Calculated properties

With transition-state theory on optB88-vdW//r2SCAN+rVV10 (no better than guessing on published processes), we obtain for the initial uptake of tetrakis(dimethylamido)hafnium after the inhibitor (dimethylamino)trimethylsilane (100 Pa; a layer with a one-molecule gap in each cell wherever it stays) on bare W(110) vs. a-TiO2 (4.1 OH/nm²) (p_precursor = 10 Pa) (remark: r2SCAN+rVV10 missed its lab check on sticking probabilities; first steps on ideal surfaces, not a film's selectivity; one patch of a glass that a learned potential made; this approach missed its lab check on selectivity; uptake on TiO2 may be too low; uptake on W(110) may be too high) a log10 of the uptake rate ratio of W(110) to TiO2 at 150 °C of 0.0 and a log10 of the uptake rate ratio of W(110) to TiO2 at 250 °C of 0.3.